Computed values

crystal; system; functional; remark; result
Br⁻ + CrO⁺ ion-pair channel of gas-phase CrOBr under electron impact; -; CCSD(T)//ωB97X-D3(BJ); "not checked against measurements; some of this molecule's thresholds have a large triples correction; spin-contaminated"; thermochemical threshold Eth(0 K) 8.72 eV
N dangling bond (backed by two Si) near the interface of nitrided SiO2 on Si0.75Ge0.25(110) strained to Si; 0.3 Å into the amorphous SiO2 from interface 2, total charge 0, reaction: N-H → bare N + H in a nearby bond; DFT (r2SCAN); "one path at one site in one model; the bonds that change differ from those named; only H's modes are counted; not checked against measurements"; "ZPE(TS) − ZPE(initial state), H isotope -0.170 eV; ΔE_ZPE‡ (forward, D) -0.120 eV; ZPE(transition state) − ZPE(final state) for hydrogen -0.082 eV; zero-point energy correction to the reverse barrier for deuterium -0.058 eV; zero-point energy contribution to ΔE of reaction, with hydrogen -0.088 eV; ZPE(final state) − ZPE(initial state), D isotope -0.062 eV"